Simulation summary

[r2SCAN + Landauer transport] Σ7(321)[1̄11] symmetric tilt GB of CsCl-type RuAl with Al replacing Ru, boundary loaded with 3.0 solute atoms per nm² (remark: this method missed its lab check on pure metals' clean boundaries; may not be converged): specific resistance added to the clean boundary's = 0.36 fΩ m², specific resistance = 1.48 fΩ m², mean electron reflection probability = 67.0 %, Landauer conductance per area = 0.4515 ×10¹⁵ S/m²
[r2SCAN+rVV10] short-circuited CoAl(001)/AlN(0001)/CoAl(001) capacitor with a wurtzite film and Al-terminated electrodes, film thickness 8 cation planes, CsCl-type CoAl electrodes strained to the film, sharp interfaces, single domain, plane index increasing in the direction of P (remark: not checked against measurements): mean cation Bader charge in cation plane 7 = 2.40 e, mean cation Bader charge in cation plane 8 = 2.09 e
[HISS] an O vacancy with 2 N in place of 2 O beside it near the interface of amorphous HfO2 on amorphous InGa3Zn2O8, 0.7 Å into the amorphous InGa3Zn2O8 from interface 1 (remark: one site in one model; shallow levels aren't counted; the defect moves or rebonds away from this site; includes a wider rearrangement of the stack): stable charge with the Fermi level at the VBM of amorphous InGa3Zn2O8 = 4 e, stable charge with the Fermi level at the CBM of amorphous InGa3Zn2O8 = 0.00 e
[B2GP-PLYP-D3(BJ)//ωB97X-D3(BJ)] reaction FCO(g) + e⁻ → CF(g) + O⁻(g) (remark: not checked against measurements): thermochemical threshold energy at 0 K = 5.48 eV
[r2SCAN with a full core hole] amorphous InGaZnO4 (cooled at 270 K/ps), O atom (neighbours Zn at 1.87 Å (which has 4 O), Zn at 1.94 Å (4 O), In at 2.03 Å (5 O)), defect-free, quenched sample 3, 1 eV broadening, energy scale calibrated to ZnO's measured peak (remark: such values missed their lab check; a learned potential made the glass): onset of the O K-edge absorption (where the cross-section reaches 0.25 Mb) = 531.53 eV, centroid of the O K-edge absorption (over 528 to 548 eV) = 538.47 eV, peak energy of the O K-edge absorption (1st of 3 peaks) = 534.2 eV, peak energy of the O K-edge absorption (2nd of 3 peaks) = 536.4 eV, peak energy of the O K-edge absorption (3rd of 3 peaks) = 539.3 eV
[PBEsol] W at the coincidence interface of Mo(110) with N-terminated WC-type TaN(0001), one solute atom per 1.05 nm², matched at 15:14 surface cells, rotated by 0.4°, TaN strained by 1.4% and -0.7% (remark: the same calculation in r2SCAN missed its lab check; an idealized interface, with no sites tried inside the TaN; the fracture surfaces are metastable): Rice-Wang change in the work of separation per solute atom (negative if embrittling) (solute on the TaN fracture surface) = -0.63 eV
[rev-vdW-DF2] bare Cu2O(111), ordered monolayer of the thiol C6H5F9S (R-SH → RS* + H*, R = 1H,1H,2H,2H-perfluorohexyl, H* on a surface anion), 1.61 molecules per nm², 1 per cell (remark: not checked against measurements; a non-stoichiometric surface may be more stable; includes a rearrangement of the surface): reaction energy per molecule (from the uncoated surface and the gas, negative if favourable) = -2.49 eV, reaction energy per area (from the uncoated surface and the gas, negative if favourable) = -4.0 eV/nm²
[PBEsol] Ga,Ta-codoped polar orthorhombic Hf₀.₅Zr₀.₅O₂ (Pca2₁) with 6.25% Ga and 6.25% Ta on the cation sites, stress-free boundary conditions, one quasirandom Hf₁₄Zr₁₄Ga₂Ta₂O₆₄ simulation cell, whole-cell polarization switching that swaps polar and spacer layers (remark: not checked against measurements; another path to the same state is lower): switching barrier = 66.8 meV per formula unit
[r2SCAN+rVV10] NiAl(110) (clean surface), C atom (in C2H6Ga; bonded to 3 H and Ga; one of 2 alike) of reacted GaMe3 (split into C2H6Ga (on Ni) and CH3 (on Al and Ni)), coverage 1.08 × 10¹⁴ cm⁻² (remark: other products may be lower): bond length C-H = 1.09 Å, bond length C-Ga = 2.00 Å, height above the adsorbate-free surface's top heavy atom = 3.1 Å
[RPBE//rev-vdW-DF2] SiH₂N(C(CH₃)(NCH₃))(CH₃)* → Me-amd* + SiH₂* on the Si-terminated CoSi₂(111) surface, Me-amd: N,N'-dimethylacetamidinate: activation barrier from the adsorbed reactant = 0.87 eV
[DD-PBE0 on HSE06 geometries] diamond cubic Si (Fd-3m), Te on Si's site next to a vacancy of Si, charge -1, spin 1/2, about Cs symmetry, nucleus: Te with 3 Si at 2.62 to 2.64 Å, part of the defect, 3.32 Å from the atom with the most spin (remark: the isotropic part lacks core polarization): isotropic ¹²⁵Te hyperfine coupling a = 71.5 MHz, axial ¹²⁵Te hyperfine coupling b (A∥ = a + 2b) = 5.44 MHz
[PBE0-D3(BJ)/SMD//B3LYP-D4 with 12 explicit outer waters] H⁺ release from aqueous [P(OH)₄]⁺ to form dissolved [PO(OH)₃] (remark: the same calculation in ωB97M-V/SMD missed its lab check; the method's mean absolute error on like measurements is 2.2 log units; a structure keeps a stray imaginary mode; a species often fell apart among outer waters): pKa at 25 °C = 0.3
[ωB97M-V//ωB97X-D3(BJ)] gas-phase dissociation GeH3(NEtMe) → GeH3 + NEtMe (remark: not checked against measurements): bond dissociation energy at 0 K = 2.94 eV
[ωB97M-V without VV10//ωB97X-D3(BJ)] gaseous GaCl3(AsH3), name: (arsine)trichlorogallium (remark: not checked against measurements): mean static electronic polarizability = 15.4 Å³
[r2SCAN+rVV10] amorphous SiO₂ with 4.1×10¹⁴ OH/cm², reaction Ru(tmm)(CO)3 → Ru(tmm)(CO)2* + CO (Ru(tmm)(CO)3 = tricarbonyl(trimethylenemethane)ruthenium) at a full inhibitor layer of butanoic acid (bound by nPrCOOH + OH* → C4H7O2* + H2O; 3.4 per nm²), cell footprint 1.45 nm² (remark: not checked against measurements; an unconfirmed saddle; one patch of a glass that a learned potential made; the slab has a lower form): transition-state energy (relative to the separated reactants) = 1.29 eV, activation barrier (from the adsorbed state) = 1.99 eV, shift of the transition-state energy by the inhibitor (inhibited less uninhibited surface, each at its best site) = 0.26 eV
[r2SCAN] Ta (Im-3m), Li on Ta's site at the top of the slip by 1/2[1-11] on (110) (remark: not checked against measurements): segregation energy (on the site nearest the fault plane, negative if bound) = -0.230 eV, change in the fault energy per 1% of sites (estimated for a dilute random solution) = -11.8 mJ/m²